Simulation summary

Formula & Symmetry & System & Theory & Remark & Directionally averaged hole effective mass (harmonic mean) [m_0] \\
\hline
CoTeBr & R3m & - & HLE17 & - & 1.355 \\
In$_2$PbF$_4$ & I4/mmm & - & r²SCAN+rVV10 & - & 1.758 \\
InGa$_2$B$_2$P$_5$ & R3m & - & r²SCAN+D3(BJ)-ATM & - & 0.334 \\
Nb$_2$Rh$_2$InSb & I$\bar{4}$2d & - & PBEsol & doubtful: the gap is so narrow that the bands may be inverted & 0.251 \\
KVCl$_6$ & F$\bar{4}$3m & - & r²SCAN+D3(BJ)-ATM & doubtful & 1.505 \\
AgAu$_3$Hg$_4$Se$_4$ & P$\bar{1}$ & - & SOGGA & doubtful: the gap is so narrow that the bands may be inverted & 0.164 \\
Pb$_2$AuI$_7$ & P$\bar{1}$ & - & HISS & doubtful & 0.679 \\
CdI2 & P-3m1 & sheet, 3 layers & rVV10 & - & 0.598 \\
BaSr$_2$Zr$_2$PbO$_9$ & P3m1 & - & r2SCAN & doubtful & 1.283 \\
Cu2ZrSTe2 & C2/m & - & r²SCAN+SOC & - & 0.363 \\
MoTe2 & P-6m2 & sheet, 4 layers & HISS & doubtful & 0.519 \\
ZrPd$_2$O$_6$ & P$\bar{3}$1m & - & AM05 & - & 1.388 \\
ordered Sr$_{0.5}$Ca$_{0.5}$Pb$_2$SnTe$_4$ & I4/mmm & - & HLE17 & - & 0.255 \\
CdHfTiO$_5$ & Cmc2$_1$ & - & r2SCAN & doubtful & 4.692 \\
ordered In$_{0.2}$Ga$_{0.6}$Al$_{0.2}$P & Cm & - & LDA & - & 0.225 \\
SrI$_2$ & R$\bar{3}$m & nanosheet, 2 layers & LDA & - & 2.212 \\